Simulation summary

With LDA, we obtain for a two-dimensional structure of TaTe₂ a DOS within ~0.2 eV of EF of 0.723 states/eV per atom. With BLYP, we obtain for Ni₃RuGeSi₃ (#6) a DOS within ~0.2 eV of EF of 0.304 states/eV per atom.